Computed values

| compound | system | method | remark | result |
|---|---|---|---|---|
| one K atom on free-standing monolayer 1H-WS2 with two S vacancies, one in each face and as close as they can be | where it lands | r²SCAN+rVV10 | - | net atomic charge of K from Bader analysis 0.89 e; K magnetic moment (Hirshfeld) 0.01 Bohr magnetons; total spin moment M_tot 1 Bohr magnetons; shortest K-W distance 3.70 angstrom |
| one K interstitial in phosphorus-doped silica glass with one P per eight Si | net charge +1, mean of the cells | DFT-r2SCAN | the glass is a bond-switching model | Bader charge of K in the initial-state minimum before the hop 0.91 e; total spin moment at the initial state (IS) of the hop 0 Bohr magnetons; first-neighbor distance of K at the starting point of the migration path 2.60 angstrom; lattice strain energy of the amorphous network before the migration jump 0.36 eV |
| an extra K atom in fluorosilicate glass (SiOF) with 7% F | charge +1, mean over cells' lowest sites | DFT-r2SCAN | the glass is a bond-switching model | net atomic charge of K from Bader analysis 0.93 e; total spin moment M_tot 0 Bohr magnetons |
| interstitial K in amorphous Ta2N | inserted into the largest voids, then relaxed, average over sites | DFT-r2SCAN | a learned potential made the glass | net atomic charge of K at its resting site from Bader analysis 0.57 e; Bader atomic volume of K in the relaxed resting position 13.9 Å^3; atomic magnetic moment of K at a local energy minimum 0.0 Bohr magnetons; nearest-neighbor distance of K in the relaxed structure 2.48 angstrom |
| one K atom on free-standing pristine monolayer 1T-HfSe2 | where it lands | r²SCAN+rVV10 | - | net atomic charge of K from Bader analysis 0.89 e; shortest K-Se distance 3.17 angstrom |
| interstitial K in amorphous In2O3 | net charge +1, mean of per-cell minimum-energy sites | DFT-r2SCAN | a learned potential made the glass | net atomic charge of K from Bader analysis 0.79 e; total spin moment M_tot 0 Bohr magnetons |